Computed values

When a Zn atom (neighbours O at 1.90, 1.96 and 2.10 Å; H at 1.72 Å; nearest metal Zn at 2.94 Å; 1.72 Å from the defect) at an O vacancy holding one H (charge -1; as H on metal; the missing O was bonded to 3 In and 1 Zn; nearest metals In at 2.1 Å, Zn at 2.3 Å, In at 2.5 Å, In at 2.8 Å and Ga at 3.0 Å) in amorphous InGaZnO4 is calculated with r2SCAN meta-GGA (remark: such values missed their lab check; a learned potential made the glass; it may ionize in a larger cell; metals trap two of the electrons, and in HSE06 such forms are almost never as stable as charge +1; includes a lasting rearrangement of the glass), the electric quadrupole interaction constant C_Q(⁶⁷Zn) is 23.7 MHz and the quadrupolar asymmetry parameter ηQ is 0.14.